First-principles data

## orthorhombic dicalcium stannate (Pbam), vanadium atom occupying a Sn lattice site, 1 in 4
PBEsol results
remark: doubtful
calculated largest eigenvalue gap in the neighborhood of the Fermi level: 1.798 eV
observed: undoped Ca2SnO4 (Pbam): band gap 5.05 eV

## calcium iridate, film, in (001) orientation,, about 10 Å thick
r²SCAN results
vacuum work function: 4.65 eV

## hexagonal ZrPtAl (P-62c)
rev-vdW-DF2 results
density of states within about 0.4 eV of the Fermi energy: 0.470 states/eV per atom

## TiNb5Ni9 (Cm)
r²SCAN results
ρ: 8.677 g cm⁻³
mean NN distance: 2.522 Å
lattice parameter a: 8.484 Å
length of lattice vector b: 11.02 Å
c-axis lattice parameter: 6.007 Å
lattice parameter β (conventional cell): 134.8 °